Computed values

compound & symmetry & system & theory & remark & E$_{ads}$ per O atom (vs. ½ O$_2$, negative = exothermic, ZPE excluded) [eV] \\
\hline
cubic RuAl & Pm$\bar{3}$m & freestanding 0.63 nm thick membrane with (110) surface orientation, made, 3 layers of atoms, upper face decorated with ordered oxygen adatoms at an areal density of 7.9 nm⁻² & r2SCAN meta-GGA & not checked against measurements; magnetic here, unlike the bulk, perhaps spuriously & -3.29 \\
NiAl & Pm-3m & free-standing 1.29 nm thick (100) film, 9 atomic layers, both faces Al-terminated, with 6.1 O atoms/nm² adsorbed in an ordered layer on the top face & r2SCAN meta-GGA & not checked against measurements & -3.96 \\
cubic Ir & Fm$\bar{3}$m & freestanding 3.11 nm thick membrane with (111) surface orientation, made, 14 layers of atoms, upper face decorated with ordered oxygen adatoms at an areal density of 7.8 nm⁻² & r2SCAN meta-GGA & not checked against measurements & -1.70 \\
cubic Rh & Fm$\bar{3}$m & freestanding 1.76 nm thick membrane with (111) surface orientation, made, 8 layers of atoms, upper face decorated with ordered oxygen adatoms at an areal density of 8 nm⁻² & r2SCAN meta-GGA & not checked against measurements; magnetic here, unlike the bulk, perhaps spuriously; for the clean film: the relaxation wasn't fully converged & -1.99 \\
tetragonal MoSi$_2$ & I4/mmm & freestanding 1.13 nm thick membrane with (110) surface orientation, made, 5 layers of atoms, upper face decorated with ordered oxygen adatoms at an areal density of 5.6 nm⁻² & RPBE on rescaled r2SCAN geometries & not checked against measurements & -2.81 \\
Al3Sc & Pm-3m & free-standing 0.72 nm thick (110) film, 5 atomic layers, both faces Al-terminated, with 4.2 O atoms/nm² adsorbed in an ordered layer on the top face & r2SCAN meta-GGA & not checked against measurements & -4.58 \\